Calculated properties

We ran HSE06-D3(BJ)//r2SCAN+rVV10 on the etch step (*O)3Si(OH) + HF(g) + NH3(g) → (*O)2SiF(OH) + *OH + NH3(g) (HF breaking the Si-O back bond, with NH3 as the proton's relay) on SiO2 (amorphous, free surface OH: 1.4 nm⁻²) (at the Si atom initially coordinated to four O atoms at 1.62, 1.64, 1.64 and 1.66 Å, breaking the 1.66 Å bond, 1.45 nm² supercell) (remark: r2SCAN+rVV10 missed its lab check on barriers; a higher saddle may lie on the way; one patch of a glass that a learned potential made; one site of one small amorphous model; the barrier may be largely the molecule's release from another site; the saddle may be that of another motion; the surface is metastable, as it has a lower form) and found that its activation barrier relative to the adsorbed reactants is 1.26 eV, its barrier height relative to the separated reactants is -0.79 eV and its reverse activation barrier with respect to the adsorbed final state is 2.08 eV.